DFT results

## trigonal Zr2As2S [P-3m1]
DFT-r2SCAN results
formation energy: -1.04 eV per atom